DFT results

## crystalline NbZrN2 on amorphous Al2O3 with 7 O/nm² between them
r2SCAN results
remark: a learned potential made the glass
electrode work function (WF) after interface cleavage: 5.333 eV